Calculated properties

[PET-OMat-S (machine-learned potential)] InAlB2N4 [P3m1, trigonal] (remark: doubtful: it includes the strain energy of another functional's geometry): formation enthalpy = -0.1 eV per atom
[LDA] InB3N4 [Pmm2] (remark: doubtful: it includes the strain energy of another functional's geometry): formation enthalpy = -0.3 eV per atom
[RPBE] BaSrIn4Bi4 [P-3m1] (remark: doubtful: it includes the strain energy of another functional's geometry): formation enthalpy = -0.4 eV per atom
[LDA] Nb4WSi [P4/mcc, tetragonal]: formation enthalpy = -0.1 eV per atom